Simulation summary

CCSD(T)//ωB97X-D3(BJ) gives the gas-phase dissociative electron attachment e⁻ + SnMe3(OMe) → SnMe2(OMe)⁻ + CH3 (remark: not checked against measurements) a reaction threshold energy from thermochemistry at 0 K of 0.97 eV.

PW6B95-D3(BJ)//ωB97X-D3(BJ) predicts that the gas-phase ligand exchange MoH(O)2Br + AlH3 → MoH2(O)2 + AlH2Br (remark: not checked against measurements) has a singlet TS enthalpy at 298 K with respect to the isolated reactants (step 2 of 2) of -130.0 kJ/mol.

RPBE predicts that a regular silicon-silicon bond near the interface of SiO2 on Si0.75Ge0.25(001) biaxially strained to match silicon (1.5 Å into the Si0.75Ge0.25 from interface 1, total charge 0, reaction: Si-Si + H2O → Si-OH + H-Si) (remark: one path at one site in one model; not checked against measurements) has an EIS − E(site⁰) − E(H2O, gas) of 0.49 eV and an energy of the reaction-path end point relative to the neutral site and H2O at infinite separation of 0.65 eV.

rev-vdW-DF2 predicts that the band of the bend of CH bonded to two C and Ru (mixed with the C-C stretch of CH bonded to two C and Ru; the 4th highest in wavenumber of 6 such; 2 modes per cell) at the reacting site after the step Si-H* + RuCp2 → Si-Ru(C5H5)* + CpH on H-terminated Si(100)-(2×1) (one H per dimer atom) (cell covering 1.2 square nanometres) (remark: not checked against measurements; the product may have lower forms) has an infrared intensity I⊥ (per cell, field perpendicular to the surface plane) of 2.4 km/mol.

LAK on r²SCAN geometries predicts that an O atom (bonded to 2 Ga and 1 Zn; 2.92 Å from the defect) at an O vacancy (charge +2; the missing O was bonded to 4 Zn; nearest metals Zn at 2.3 Å, Zn at 2.4 Å, Zn at 2.4 Å, Zn at 3.3 Å and Zn at 3.4 Å) in InGaZnO4 in the amorphous state (remark: such values missed their lab check; a learned potential made the glass) has a NQCC C_Q for ¹⁷O of 4.45 MHz.

HSE06 on r²SCAN geometries predicts that an O atom (bonded to 1 In and 3 Zn; 2.73 Å from the defect) at an O vacancy with one H 2.2 Å away (charge -1; as H on metal; the missing O was bonded to 1 In and 3 Zn; the metals nearest to the vacant site are Zn at 1.6 Å, In at 1.9 Å, Zn at 2.1 Å, Zn at 2.2 Å and Zn at 3.2 Å) in amorphous indium zinc oxide with an atomic In:Zn ratio of 1:3 (remark: such values missed their lab check; a learned potential made the glass; the structure isn't a minimum in HSE06; it may ionize in a larger cell; metals trap two of the electrons, and in HSE06 such forms are almost never as stable as charge +1) has a NQCC C_Q for ¹⁷O of 2.23 MHz.

HSE06 hybrid DFT predicts that interstitial Ta in Zn4SeS3 (space group P-43m) (an ordered alloy) (remark: a lower state may be missing; this method missed its lab check on levels) has a zero-phonon line energy E_ZPL for capture of a hole by the defect with charge +1 of 2.20 eV, a reorganisation energy λ for hole capture by a centre of charge +1 of 0.85 eV, a mean phonon energy ħω for hole capture at q = +1 of 19 meV, a lower bound on the Huang–Rhys factor S for hole capture in charge state +1 of 43.7, a classical barrier height Eb for nonradiative h⁺ capture at q = +1 of 0.54 eV and a vertical emission energy for radiative hole capture by the +1 state of 1.35 eV.

RPBE on rescaled r²SCAN geometries predicts that the Mn_Cu-O_i pair in tetragonal CuAl2 (copper dialuminide) (space group I4/mcm, No. 140) (θ phase, supercell of 96 sites, pair separation 5.69 Å, no common host neighbour, O coordinated by 4 Al) (remark: not checked against measurements; the functionals find different magnetic states) has a pair binding energy (positive when binding is favorable) of -0.014 eV.

HSE06 ΔSCF on r²SCAN geometries predicts that the Zn-vacancy pair (Zn_Ga–v_P) in cubic gallium(III) phosphide (charge +2, atom: Zn with 3 P at 2.29 Å, part of the defect) (remark: such values missed their lab check, which had only other elements; one k-point can split like atoms by about 0.3 eV) has a Zn 2p core-level binding energy shift relative to substitutional Zn on the Ga site in charge state -1 of 1.50 eV.

HSE06 on r²SCAN+rVV10 geometries gives strontium and germanium co-doped GaN, hexagonal BN-like polymorph with planarity enforced, 12.5% and 12.5% of cation sites respectively (cell and ions relaxed to zero stress, single Ga36Sr6Ge6N48 SQS cell) (remark: this method missed its lab check) a computed band gap Eg (counting any defect levels) of 1.92 eV.

r²SCAN+rVV10 predicts that the removal of one surface atom as InBr(g) on initially bare InP(110), after adsorbing 5.4 Br per nm² (1.47 nm² cell) (remark: not checked against measurements; a rebuilt layer, which a real surface needn't reach; an upper bound) has an E_removal (easiest site found, any ligands from the surface) of 2.87 eV.

HSE06 hybrid DFT predicts that the F-N pair (F_O–N_O) in tetragonal HfSiO4 (hafnium orthosilicate) (space group I41/amd, No. 141) (charge +1, spin 1/2, about Cs symmetry, nucleus: Hf with 6 O at 2.05 to 2.24 Å, 1 N at 2.19 Å and 1 F at 2.61 Å, 2.19 Å from the atom with the most spin) has a Voronoi spin population of the atom of -0.004 electrons, a local s-channel spin population (PAW-sphere projection) of -0.001 electrons, an atomic p spin population ρp (PAW sphere) of -0.001 electrons and a d-orbital spin population in the atom's PAW sphere of -0.005 electrons.

r²SCAN+rVV10 gives the removal of one surface atom as GeI4(g) on I-adsorbed Ge(100) (θ = 9.4 I/nm², clean starting surface: p(2×2), buckled dimers) (simulation cell with a 1.28 nm² cross-section parallel to the surface) (remark: not checked against measurements; a rebuilt layer, which a real surface needn't reach; an upper bound) an E_removal (easiest site found, any ligands from the surface) of 1.39 eV.

HSE06 hybrid DFT predicts that the Sn-Ti pair (Sn_Hf–Ti_Hf) in monoclinic hafnium dioxide (space group P21/c, No. 14) (q = -1, S = 1/2, approximately C1 symmetry) has a sum of Hf atomic spin populations of 0.02 electrons, a sum of O atomic spin populations of 0.08 electrons, a sum of Sn atomic spin populations of 0.00 electrons and a sum of Ti atomic spin populations of 0.90 electrons.

r2SCAN meta-GGA predicts that a Zn atom (bonded to 5 O; 3.98 Å from the defect) at an O vacancy holding one H (charge +1; as H on metal; the missing O was bonded to 4 Zn; nearest metals Zn at 1.9 Å, Zn at 1.9 Å, Zn at 1.9 Å, Zn at 2.2 Å and Ga at 3.4 Å) in In-Ga-Zn oxide (amorphous, 5:1:6 metal atomic ratio) (remark: not checked against measurements; a learned potential made the glass; without the cell's charged background, about 0.2 eV higher per unit of positive charge; with the core hole its sign may differ) has a Zn 1s binding energy shift in the initial-state approximation, relative to the Zn mean in the pristine film of -0.40 eV and an initial-state contribution to the Zn 1s binding energy shift, referenced to the same atom with no defect present of -0.12 eV.

HSE06-D3(BJ)//r²SCAN+rVV10 gives the reaction In(NH2)* + 2 F* → In vacancy + InF2(NH2)(g) at a top In atom (originally bonded to 3 O and 3 F) on In2O3(111) (bixbyite, Ia-3, fluorinated surface, 3.4 F/nm²) (simulation cell with a 1.78 nm² cross-section parallel to the surface) (remark: not checked against measurements) a desorption energy (E_des) of the etch product of 5.99 eV.

r2SCAN meta-GGA gives a Sb antisite on the Ga site in zinc-blende gallium antimonide (space group F-43m, No. 216) (spin state with total moment 1 μB for defect charge +1 and 0 μB for defect charge 0) (remark: one charge would lose its carrier to a band; such values missed their lab check) a structural relaxation energy of the q = +1 state from the atomic positions of the q = 0 state of 0.04 eV, a SHR in charge state +1, from the geometry of charge state 0 of 3.9, an effective phonon energy ħΩ in charge state +1, along the +1/0 configuration coordinate of 10 meV, a structural relaxation energy of the q = 0 state from the atomic positions of the q = +1 state of 0.04 eV, a SHR in charge state 0, from the geometry of charge state +1 of 3.5 and an effective phonon energy ħΩ in charge state 0, along the +1/0 configuration coordinate of 10 meV.

HSE06 hybrid DFT gives interstitial O near the interface of amorphous Al2O3 on amorphous InGaZn4O7 (4.4 Å into the amorphous Al2O3 from interface 1, bonded to 3 Al at charge +2, bonded to 4 Al at charge -2) (remark: one site in one model; the defect moves or rebonds away from this site; its depth differs with its charge; this method missed its lab check) an A_iso(17O) of the atom with the highest spin population, q = +1 of -51.8 MHz.

rev-vdW-DF2 predicts that an ordered monolayer of the amine C8H19N (R-NH2 → RNH2*, R = octyl) on bare Re(0001) (4.36 molecules per nm², 2 per cell) (remark: not checked against measurements) has a per-molecule reaction energy ΔEr (from the uncoated surface and gaseous reactant, ΔEr < 0 favorable) of -1.54 eV, an energy change per unit area on reaction of the gas with the uncoated surface (negative if energy is released) of -6.7 eV/nm² and a work function of the bare surface of 5.28 eV.

RPBE//rev-vdW-DF2 gives the elementary step RuCl4* + AlH2* → AlH2Cl* + RuCl3* on Al/Ru-terminated RuAl(110) (remark: further bonds break past the saddle) an activation energy relative to the separately adsorbed reactants of 1.02 eV.

r2SCAN meta-GGA predicts that the recoil ejection of Mo from the surface of surface obtained by adding 5.1 N atoms per nm² to bare Mo(100) (Mo launched straight out along the surface normal, 9×Mo-Mo + 2×Mo-N bonds, 0.44 Å under the highest atom, A = 0.79 nm², T = 0 K) has a ⟨d(Mo-Mo)⟩ to the surface before the kick of 2.96 Å, an average Mo-N bond length to the surface before the kick of 2.26 Å, a q(Mo) of the kicked atom (Bader partitioning, before recoil) of 0.45 e, an average net atomic charge (Bader) per Mo atom bonded to it before the recoil is applied of 0.29 e and an average net atomic charge (Bader) per N atom bonded to it before the recoil is applied of -1.36 e.

PBEsol ΔSCF on r²SCAN+rVV10 geometries gives an F atom (bonded to C, and to Ti of the surface) of intact adsorbed CHF3 on clean (101) face of TiO2 in the anatase structure (adsorbed at a surface density of 0.86 × 10¹⁴ per cm²) (remark: its lab check passed, but had no case like this) a BE(F 1s) relative to E_vac of the surface prior to adsorption (single-line experimental calibration) of 693.27 eV.

r²SCAN+rVV10 predicts that a surface Zr atom (bonded to 6 O, and to N of the adsorbate; 1.0 Å below the adsorbate-free surface's top heavy atom) beside the adsorbed product of the step O-H* + Hf(NMe2)4 → O-Hf(NMe2)3* + HNMe2 on hydroxylated (001) face of monoclinic-phase ZrO2 bearing 7.5 bridging OH groups per square nanometer (adsorbed at a surface density of 0.93 × 10¹⁴ per cm²) (remark: the product may have lower forms) has a smallest bond length d(Zr–O) of 2.03 Å, a distance from Zr to its farthest bonded O neighbor of 2.37 Å and a Zr–N(ads) bond length of 2.52 Å.

rev-vdW-DF2//r²SCAN+rVV10 predicts that the etch step *RuO + *F → RuOF(g) (the Ru is an adatom, and takes F from the terrace) on Ru(10-10) with 4.4 F/nm² on the terrace (simulation cell with a 0.92 nm² cross-section parallel to the surface) (remark: not checked against measurements; its electronic state is in doubt; r2SCAN+rVV10's magnetism here may be an artefact; the open-shell product is less sure) has a reaction energy to the separated products of 5.37 eV, a desorption energy of the product molecule of 5.29 eV and a negative of the adsorption energy of the gaseous product in its most stable adsorbed form found of 5.98 eV.